Calculated properties

Compound & System & Functional & Remark & E$_{TS}$(covered) − E$_{TS}$(clean), both relative to the gas phase [eV] \\
\hline
elementary step Ru(acac)3* → Ru(acac)2* + acac* on Ru(10$\bar{1}$5) with 4.1 CH$_{3}$ nm⁻² preadsorbed & 1.69 nm² cell, acac: acetylacetonate & RPBE//rev-vdW-DF2 & - & 3.22 \\
*MoCl$_{5}$ → *MoCl$_{4}$ + *Cl on Mo(321) predosed with aluminum to 5.4 atoms nm⁻² & 1.11 nm² cell & optB88-vdW//rev-vdW-DF2 & the same calculation in rev-vdW-DF2 missed its lab check on clean surfaces' barriers; the clean surface was searched harder than the layer; the clean surface's value is doubtful & 2.09 \\